{"formula": "one Sb atom replacing one Al atom 5.4 Å under the Al-terminated (110) face of Al3Ti", "xc": "RPBE on rescaled rev-vdW-DF2 geometries", "remark": "the same calculation in rev-vdW-DF2 missed its lab check on pure metals", "substitution energy (Sb taken from gaseous SbH3 minus 3/2 H2, Al returned to solid Al) [eV]": -0.62}
{"formula": "amorphous GaZnO_x (Ga/Zn = 5/1)", "case": "Zn atom (neighbours O at 1.92, 1.94 and 1.97 Å; nearest metal Ga at 3.10 Å; 4.38 Å from the defect) at an O vacancy (charge +1; the missing O was bonded to 3 Ga and 1 Zn; nearest metals Ga at 1.6 Å, Zn at 2.2 Å, Ga at 2.5 Å, Ga at 2.5 Å and Ga at 3.2 Å)", "xc": "r2SCAN", "remark": "a learned potential made the glass; this form is never the stable one in HSE06", "net s spin on the atom (in its PAW sphere) [electrons]": 0.008, "net p spin on the atom (in its PAW sphere) [electrons]": 0.005, "net d spin on the atom (in its PAW sphere) [electrons]": 0.001}
{"formula": "Ru (0001), bare", "case": "reaction Ru(tmm)(CO)3 → Ru(tmm)(CO)2* + CO* (Ru(tmm)(CO)3 = tricarbonyl(trimethylenemethane)ruthenium) at a full inhibitor layer of ethanol (bound by EtOH → C2H5O* + ½ H2; 5.7 per nm²), less one molecule per cell,, lateral cell area: 1.57 nm²", "xc": "optB88-vdW//r²SCAN+rVV10", "remark": "not checked against measurements; the inhibitors move aside, over an unknown barrier; the top may be a constrained point on the way into the layer", "transition-state energy (relative to the separated reactants) [eV]": 0.05, "shift of the transition-state energy by the inhibitor (inhibited less uninhibited surface, each at its best site) [eV]": 3.20}
{"formula": "the reaction cyclo[CH2CH2CH2CHCH2CH2CHCH]* → cod* + H* on Rh(211)", "case": "cod: 1,5-cyclooctadiene", "xc": "optB88-vdW//rev-vdW-DF2", "remark": "not checked against measurements", "reaction energy (each species adsorbed separately) [eV]": -0.52}
{"formula": "cubic yttrium sesquioxide", "case": "(V_O–V_O) defect complex, charge +1, spin 1/2, about C2 symmetry, nucleus: Y with 5 O at 2.18 to 2.30 Å, 3.62 Å from the atom with the most spin, mean of 2 alike", "xc": "HSE06", "net spin on the atom (in its Voronoi cell) [electrons]": 0.132, "net s spin on the atom (in its PAW sphere) [electrons]": 0.005, "net p spin on the atom (in its PAW sphere) [electrons]": 0.031, "net d spin on the atom (in its PAW sphere) [electrons]": 0.039, "net f spin on the atom (in its PAW sphere) [electrons]": 0.003}
{"formula": "TiO2 (rutile)", "case": "(111) epilayer with 50% of the coherency strain for RhO2, C2/m structure, axes of the rutile prototype with a ≤ b, monodomain at 0 K, mechanically clamped", "xc": "LDA", "remark": "the same calculation in r2SCAN+rVV10 missed its lab check; its symmetry isn't settled; undoped rutile TiO2 comes out much too soft", "lowest principal static permittivity": 109, "middle principal static permittivity": 318, "highest principal static permittivity": 377}
{"formula": "Br–Pt pair (neutral atoms, isolated)", "case": "lowest-energy electronic solution found, head-on encounter, energy as E_CM", "xc": "scalar-relativistic CCSD(T)", "remark": "not checked against measurements; lacks spin-orbit coupling, which matters here", "distance of closest approach (at 1 eV) [Å]": 1.809, "distance of closest approach (at 3 eV) [Å]": 1.740, "distance of closest approach (at 10 eV) [Å]": 1.600, "distance of closest approach (at 30 eV) [Å]": 1.410, "distance of closest approach (at 100 eV) [Å]": 1.165}
{"formula": "zinc-blende-type AlN alloyed with Gd at a cation fraction of 25%", "case": "zero stress, one Al36Gd12N48 special quasirandom structure (SQS)", "xc": "HSE06 on r²SCAN+rVV10 geometries", "remark": "not checked against measurements; 4f levels left out", "highest filled level relative to the wurtzite phase's (aligned at the anions) [eV]": -0.10, "lowest empty level relative to the wurtzite phase's (aligned at the anions) [eV]": -0.16}
{"formula": "gaseous InF(NMe2)2", "xc": "HSE06-D3(BJ)//r²SCAN+rVV10", "remark": "only r2SCAN+rVV10 has a lab check's verdict", "dimerisation energy (per dimer, negative if bound) [eV]": -2.26}
{"formula": "shorted metal-ferroelectric-metal structure of Pca2_1 Hf0.5Zr0.5O2(001) with Mo-terminated MoN(0001) as top and bottom electrodes", "case": "t_FE = 8 cation layers, ordered alloy, MoN (NiAs type) strained to match the FE, single domain, abrupt electrode/FE interfaces, P = 0 for cubic fluorite", "xc": "PBEsol on r²SCAN+rVV10 geometries", "remark": "not checked against measurements; the electrode is strained by up to 8.1%", "out-of-plane electric field in the film (negative if it opposes the polarization) [MV/cm]": 4.0}
{"formula": "bare (111)-oriented iridium surface", "case": "O atom (bonded to H and C, and to Ir of the surface) of intact adsorbed CF3COOH, surface coverage 0.98 nm⁻²", "xc": "PBEsol ΔSCF on r²SCAN+rVV10 geometries", "remark": "its lab check passed, but had no case like this", "core-level O 1s binding energy (from the Fermi level, calibrated to one measured line) [eV]": 532.35}
{"formula": "amorphous indium gallium zinc oxide with an atomic ratio of In:Ga:Zn = 4:2:3", "case": "O atom (bonded to 1 In and 2 Zn; 3.11 Å from the defect) at interstitial H (charge -1; as H on metal; nearest metals In at 1.9 Å, In at 1.9 Å, Zn at 3.5 Å, Zn at 3.5 Å and In at 3.6 Å)", "xc": "r2SCAN", "remark": "not checked against measurements; a learned potential made the glass; usually not the lowest form at this charge; includes a lasting rearrangement of the glass; without the cell's charged background, about 0.2 eV higher per unit of positive charge; with the core hole its sign may differ", "initial-state O 1s binding-energy shift (relative to its element's mean in the defect-free film) [eV]": -0.29, "initial-state O 1s binding-energy shift (relative to the same atom without the defect) [eV]": 0.16}